* 2H-tungsten disulphide in P6₃/mmc, no. 194, complex formed by a sulfur vacancy and interstitial hydrogen (V_S–Hᵢ), 2H polytype, lattice parameters from experiment, C3v defect in the -1 charge state: RPBE (remark: the ground state's spin is unsure) mean distance from H to 3 W neighbours (for the defect's H) 2.036 Å